First-principles data

Task: estimate the DD-PBE0 on HSE06 geometries result for Taᵢ in beta-Si₃N₄ (charge 0, spin 1/2, about S6 symmetry, nucleus: Ta with 6 N at 2.44 Å and 6 Si at 2.76 Å, part of the defect and with the most spin) (remark: transition-metal guests' couplings missed their lab check; much of the isotropic part may be the PAW potential's error; the PAW potential made test molecules' isotropic parts too large; the orbital term is left out, and may be large; the isotropic part lacks core polarization).
Answer: isotropic ¹⁸¹Ta hyperfine coupling a 1745 MHz

Task: estimate the PBEsol on HSE06 geometries result for Ta_Hf in m-HfO₂ (charge -1, spin 1, about C1 symmetry, nucleus: Ta with 7 O at 2.10 to 2.26 Å, part of the defect and with the most spin) (remark: transition-metal guests' couplings missed their lab check; much of the isotropic part may be the PAW potential's error; the PAW potential made test molecules' isotropic parts too large; the orbital term is left out, and may be large; the isotropic part lacks core polarization).
Answer: isotropic ¹⁸¹Ta hyperfine coupling a -236 MHz